{"formula": "ScPtAl", "sg": "I4mm", "case": "(110) surface", "xc": "r2SCAN meta-GGA", "γ_surf [J m-2]": 1.12}